Zinc incorporated on the gallium sublattice paired with cadmium incorporated on the gallium sublattice in wurtzite gallium(III) nitride (space group P63mc, no. 186) (charge -1, spin 1/2, about C1 symmetry, nucleus: Cd with 4 N at 2.15 to 2.22 Å, part of the defect, 2.22 Å from the atom with the most spin) was studied in DD-PBE0 on HSE06 geometries (remark: the isotropic part lacks core polarization), where its isotropic hyperfine parameter a(¹¹¹Cd) equals 277 MHz and its axial hyperfine parameter b of ¹¹¹Cd (defined by A∥ = a + 2b) equals -40.7 MHz.